First-principles data

reduced-density amorphous InGaZnO4 (ρ = 5.53 g cm⁻³), In atom (with a share of the trapped electrons; neighbours O at 2.18, 2.20, 2.22 and 2.25 Å; nearest metal In at 2.80 Å; 2.76 Å from the defect) at interstitial H (charge -1; as a hydroxyl; nearest metals Ga at 2.4 Å, In at 2.6 Å, In at 2.8 Å, Ga at 2.8 Å and In at 2.8 Å) / r2SCAN (remark: not checked against measurements; a learned potential made the glass; the structure isn't a minimum in HSE06; metals trap two of the electrons, and in HSE06 such forms are almost never as stable as charge +1; includes a lasting rearrangement of the glass; without the cell's charged background, about 0.2 eV higher per unit of positive charge; with the core hole its sign may differ) / initial-state In 1s binding-energy shift (relative to its element's mean in the defect-free film): 0.52 eV / initial-state In 1s binding-energy shift (relative to the same atom without the defect): 0.10 eV